Simulation summary

Formula	Space group	System	Theory	Lowest ω_opt(Γ) (< 0 if imaginary) [cm⁻¹]
Li₂TeIBr₅	Cm	-1% [100] uniaxial strain	r²SCAN+D3(BJ)	60.00